We ran HSE06 on r2SCAN+rVV10 geometries on the 180° domain wall on (010) in polar orthorhombic (Pca21) HfO2 (with the tetragonal pattern kept and the polar layers shifted by half a cell, strained across the polar axis by -1.5% along a and 0% along b) (remark: not checked against measurements) and found that its theoretical band gap (of a single domain, on the supercell's k-mesh) is 6.12 eV, its theoretical band gap (with the walls, on the supercell's k-mesh) is 6.06 eV, its VBM shift relative to a single domain is 0.07 eV and its ΔE_CBM (vs. single domain) is 0.01 eV. When the polar Pca2₁ phase of HfO2 with 6.25 cat.% Ca and compensating vacancies on 3.12% of O sites ((001) film at 0% biaxial strain, one quasi-random Hf30Ca2O62 cell) is calculated with PBEsol (remark: not checked against measurements), the theoretical band gap (counting any defect levels) is 3.60 eV. When gadolinium–silicon co-doped tetragonal ZrO2 (P42/nmc), on 12.5% and 6.25% of cation sites respectively, with 3.12% of O sites vacant as compensation (stress-free, one quasi-random Zr26Gd4Si2O62 cell) is calculated with r2SCAN (remark: not checked against measurements; the tetragonal cell is distorted, and is tetragonal only on average; 4f levels left out), the theoretical band gap (counting any defect levels) is 4.17 eV. When Pca2₁ HfO2 with Si on 6.25% of cation sites, the dopants filling neighbouring cation planes one after another along b (stress-free, Hf30Si2O64 cell) is calculated with HSE06 on r2SCAN+rVV10 geometries (remark: not checked against measurements), the theoretical band gap (counting any defect levels) is 6.12 eV. We ran r2SCAN on monoclinic P21/c HfO2 with 6.25% cation-site Sc doping and 1.56% of O sites vacant for charge compensation (clamped to the polar phase's (111) plane at +3% biaxial strain, in its own lowest orientation, one quasi-random Hf30Sc2O63 cell) (remark: not checked against measurements) and found that its theoretical band gap (counting any defect levels) is 4.26 eV. We ran DD-PBE0 on r2SCAN+rVV10 geometries on perovskite SrTiO3 with 2 substitutional Ta_Ti and 1 V_Sr in 4 formula units (lowest arrangement found, stress-free, space group C2) (remark: not checked against measurements; its symmetry isn't settled) and found that its theoretical band gap is 3.61 eV. When tetragonal (P42/nmc) HfO2 with La on 6.25% of the cation sites, Y on 6.25% of the cation sites and compensating vacancies on 3.12% of the O sites (stress-free, one quasi-random Hf28La2Y2O62 cell) is calculated with HSE06 on r2SCAN+rVV10 geometries (remark: not checked against measurements; the tetragonal cell is distorted, and is tetragonal only on average), the theoretical band gap (counting any defect levels) is 5.89 eV. We ran HSE06 on r2SCAN+rVV10 geometries on monoclinic (P21/c) ZrO2 with Al on 3.12% of the cation sites and F on 1.56% of the anion sites (stress-free, one quasi-random Zr31AlO63F cell) (remark: not checked against measurements) and found that its theoretical band gap (counting any defect levels) is 5.22 eV. We ran HSE06 on r2SCAN+rVV10 geometries on antipolar orthorhombic (Pbca) ZrO2 with Si on 12.5% of the cation sites, with the dopants clustered on neighbouring sites (stress-free, Zr28Si4O64 cell) (remark: not checked against measurements) and found that its theoretical band gap (counting any defect levels) is 5.01 eV. When monoclinic (P21/c) Hf0.5Zr0.5O2 with Gd on 6.25% and Si on 3.12% of cation sites and compensating vacancies on 1.56% of O sites (stress-free, one quasi-random Zr15Hf14Gd2SiO63 cell) is calculated with HSE06 on r2SCAN+rVV10 geometries (remark: not checked against measurements; 4f levels left out), the theoretical band gap (counting any defect levels) is 5.45 eV. We ran HSE06 on (Al, Ta) co-doped monoclinic HfO2 (P21/c) with 12.5% Al and 12.5% Ta on the cation sites (stress-free, one quasi-random Hf24Al4Ta4O64 cell) (remark: not checked against measurements) and found that its theoretical band gap (counting any defect levels) is 5.13 eV. We ran PBEsol on zinc blende Ga0.75Sc0.25N with La on 4.17% of the cation sites (stress-free, one quasi-random Ga34Sc12La2N48 cell) (remark: the same calculation in HSE06 missed its lab check) and found that its theoretical band gap (counting any defect levels) is 1.89 eV. We ran HSE06 on r2SCAN+rVV10 geometries on yttrium monoaluminate (YAlO3) (Pnma) and found that its theoretical band gap is 7.38 eV. When rock salt Ga0.75Sc0.25N with Gd on 12.5% of the cation sites (stress-free, one quasi-random Ga30Sc12Gd6N48 cell) is calculated with HSE06 on r2SCAN+rVV10 geometries (remark: this method missed its lab check; 4f levels left out), the theoretical band gap (counting any defect levels) is 2.63 eV. We ran r2SCAN on the polar Pca2₁ phase of HfO2 with 12.5 cat.% Bi and compensating vacancies on 3.12% of O sites (stress-free, one quasi-random Hf28Bi4O62 cell) (remark: not checked against measurements) and found that its theoretical band gap (counting any defect levels) is 3.03 eV. When zinc-blende Al0.75Sc0.25N doped with 18.8% Zn on the cation sublattice and compensated by 6.25% vacancies on the N sublattice (stress-free, one quasi-random Al27Sc12Zn9N45 cell) is calculated with HSE06 on r2SCAN+rVV10 geometries (remark: this method missed its lab check), the theoretical band gap (counting any defect levels) is 1.82 eV. We ran HSE06 on Ge-substituted wurtzite AlN (cation-site fraction 6.25%) with compensating cation vacancies (cation-site fraction 2.08%) (stress-free, one quasi-random Al44Ge3N48 cell) (remark: this method missed its lab check) and found that its theoretical band gap (counting any defect levels) is 3.98 eV. We ran HSE06 on r2SCAN+rVV10 geometries on a 180° ferroelectric domain wall lying in the (10-10) plane of wurtzite BeO (the zigzag inversion boundary IDB*, at -4% biaxial strain across the polar axis) (remark: not checked against measurements; small changes of the gap are unreliable) and found that its theoretical band gap (of a single domain, on the supercell's k-mesh) is 10.14 eV, its theoretical band gap (with the walls, on the supercell's k-mesh) is 10.18 eV, its VBM shift relative to a single domain is -0.04 eV and its ΔE_CBM (vs. single domain) is 0.00 eV. When tetragonal (P42/nmc) ZrO2:Bi with Bi at a cation-site fraction of 6.25% and compensating V_O at an O-site fraction of 1.56% (stress-free, one quasi-random Zr30Bi2O63 cell) is calculated with LDA (remark: not checked against measurements), the theoretical band gap (counting any defect levels) is 3.15 eV. When Mg and Hf co-doped wurtzite GaN (8.33% and 8.33% of cation sites, respectively) ((0001) film at -2% biaxial strain, one quasi-random Ga40Mg4Hf4N48 cell) is calculated with HSE06 on r2SCAN+rVV10 geometries (remark: this method missed its lab check), the theoretical band gap (counting any defect levels) is 3.16 eV. When Ce-substituted Pca2₁ Hf0.5Zr0.5O2, 6.25% of cation sites (clamped to the polar phase's (111) plane at +3% biaxial strain, in its own lowest orientation, one quasi-random Hf15Zr15Ce2O64 cell) is calculated with HSE06 on r2SCAN+rVV10 geometries (remark: not checked against measurements), the theoretical band gap (counting any defect levels) is 3.88 eV. When perovskite CaTiO3 with 3 Ti replaced by Sn in a supercell of 8 formula units (one quasi-random cell, stress-free, space group P1) is calculated with PBEsol (remark: not checked against measurements), the theoretical band gap is 2.63 eV. We ran HSE06 on r2SCAN+rVV10 geometries on Ge-doped t-Hf0.25Zr0.75O2 (P42/nmc, 6.25% Ge on cation sites) (stress-free, one quasi-random Zr23Hf7Ge2O64 cell) (remark: not checked against measurements) and found that its theoretical band gap (counting any defect levels) is 5.86 eV. We ran r2SCAN+rVV10 on lead-doped ZrO2, antipolar orthorhombic phase (Pbca), 3.12% of cation sites doped, 1.56% of oxygen sites vacant as compensation (stress-free, one quasi-random Zr31PbO63 cell) (remark: not checked against measurements) and found that its theoretical band gap (counting any defect levels) is 3.41 eV. When Ge-doped monoclinic (P21/c) ZrO2 with 6.25% of the cation sites substituted, the dopants filling adjacent cation planes in turn, normal to the polar phase's c axis (stress-free, Zr30Ge2O64 cell) is calculated with r2SCAN+rVV10 (remark: not checked against measurements), the theoretical band gap (counting any defect levels) is 4.05 eV. When AlN (wurtzite), Sc content 33.3% of all cation sites, Sc in alternate (0001) layers only (stress-free, Al32Sc16N48 cell) is calculated with HSE06 (remark: this method missed its lab check), the theoretical band gap (counting any defect levels) is 4.82 eV. We ran HSE06 on r2SCAN+rVV10 geometries on polar orthorhombic (Pca21) ZrO2 ((001) film at +3% biaxial strain, uniform polarization reversal with oxygen crossing the cation planes, through Pbcm) and found that its theoretical band gap (at the transition state) is 4.81 eV. When rock salt Al0.67Sc0.33N with Ti on 6.25% of the cation sites and compensating vacancies on 2.08% of the cation sites (stress-free, one quasi-random Al28Sc16Ti3N48 cell) is calculated with r2SCAN (remark: the same calculation in HSE06 missed its lab check), the theoretical band gap (counting any defect levels) is 1.06 eV. When wurtzite Al0.75Sc0.25N with In on 4.17% of the cation sites (stress-free, one quasi-random Al34Sc12In2N48 cell) is calculated with LDA (remark: the same calculation in HSE06 missed its lab check), the theoretical band gap (counting any defect levels) is 3.43 eV. We ran HSE06 on r2SCAN+rVV10 geometries on rock salt Al0.83Sc0.17N with Gd on 16.7% of the cation sites (stress-free, one quasi-random Al32Sc8Gd8N48 cell) (remark: this method missed its lab check; 4f levels left out) and found that its theoretical band gap (counting any defect levels) is 2.13 eV. When wurtzite AlN with In on 8.33% of the cation sites ((0001) film at 0% biaxial strain, one quasi-random Al44In4N48 cell) is calculated with r2SCAN (remark: the same calculation in HSE06 missed its lab check), the theoretical band gap (counting any defect levels) is 4.02 eV. When tetragonal BaTiO3 with a 180° domain wall parallel to (100) (with a and b clamped to SrTiO3) is calculated with r2SCAN+rVV10 (remark: not checked against measurements), the theoretical band gap (of a single domain, on the supercell's k-mesh) is 2.31 eV, the theoretical band gap (with the walls, on the supercell's k-mesh) is 2.30 eV, the VBM shift relative to a single domain is 0.00 eV and the ΔE_CBM (vs. single domain) is -0.01 eV.